DFT results

At the HSE06 level, a substitutional La impurity at the Al site in alpha-aluminum(III) oxide (R-3c) (charge +1, spin 1/2, about C1 symmetry, nucleus: O with 4 Al at 1.86 to 1.98 Å, 2.59 Å from the atom with the most spin) shows a ¹⁷O HFC principal value A_ii (lowest in magnitude) of 1.36 MHz, an oxygen-17 hyperfine interaction tensor eigenvalue with the middle absolute value of 1.39 MHz, a ¹⁷O HFC principal value A_ii (greatest in magnitude) of -11.8 MHz and a core contribution to the ¹⁷O Fermi contact term of 3.45 MHz.
According to r²SCAN+rVV10, one HF molecule in H-free amorphous silicon oxycarbide with 9 at.% C (Si42C10O64 model) (most stable site in a single supercell, center 2.51 Å from the nearest unperturbed host atom, shortest guest–host distance d(H–O) = 1.59 Å) (remark: not checked against measurements; the glass is a bond-switching model; for the intact gas, which may also react with the glass) has a binding energy of the dissolved species in the host (free gas as zero, negative if bound) of -0.61 eV and an E_sol(with ZPE) − E_sol(without ZPE) of 0.08 eV.
According to ωB97M-V//ωB97X-D3(BJ), the gas-phase dissociation MnCp(NH2) → MnCp + NH2 (remark: not checked against measurements) has a ΔE_diss(0 K) of 3.39 eV.
At the r²SCAN+rVV10 level, a free-standing (112) film of 8 cation layers cut from tetragonal (P42/nmc) ZrO2 (indexed on a 3.6 × 3.6 × 5.2 Å cell, with 4 H2O taken up on each face per 37 Å² cell) (remark: not checked against measurements; it may have no barrier to the lower form; sensitive to the arrangement of H; only metastable; the k-mesh can miss a band edge) shows a VBM depth below the mean vacuum level of the two faces of 6.36 eV, an E_ea averaged over the two sides of 1.61 eV and a calculated energy gap (counting any surface states) of 4.8 eV.
At the r2SCAN level, Ni replacing Si at the coincidence interface between Si-terminated NiSi2(111) and Si-terminated 3C-SiC(111) (antisite on an Si site, 2.6 Å from the interface, 1.13 nm²/antisite, 9:13 matched surface cells, rotated 13.9°, SiC strained by 2.9%/2.9%) (remark: not checked against measurements; an idealized interface, with no sites tried inside the SiC) shows an E_seg relative to a substitutional site in bulk NiSi2 (negative if bound) of 0.48 eV.
According to binary-encounter-Bethe (BEB) theory on Hartree-Fock orbitals with an ωB97M-V threshold, gaseous TiF2(OH) (name: difluoro(hydroxo)titanium) (remark: not checked against measurements; Hartree-Fock's electronic state may differ from DFT's) has an electron-impact TICS at 10 eV of 0.0328 Å², an electron-impact TICS at 12 eV of 0.109 Å², an electron-impact TICS at 15 eV of 0.271 Å², an electron-impact TICS at 20 eV of 1.18 Å², an electron-impact TICS at 30 eV of 3.20 Å² and an electron-impact TICS at 50 eV of 5.27 Å².
According to RPBE, a substitutional N impurity at the C site in rock-salt tantalum(IV) carbide (remark: not checked against measurements) has a relaxation volume ΔV_rel of -0.4 Å3, a slope of the defect formation energy versus biaxial strain in the (001) plane (tensile positive) of 12 meV/% and a slope of defect formation energy vs. axial tensile strain, uniaxial stress in the [100] direction of 5 meV/%.
According to scalar-relativistic r²SCAN, an isolated pair of neutral Al and K atoms (lowest electronic state found, positive if the K end is positive) has a dipole moment at a separation of 0.125 Å of -3.22 D, a dipole moment at a separation of 0.15 Å of -1.58 D, a dipole moment at a separation of 0.2 Å of -1.71 D, a dipole moment at a separation of 0.25 Å of 1.26 D, a dipole moment at a separation of 0.3 Å of 1.59 D and a dipole moment at a separation of 0.35 Å of 1.54 D.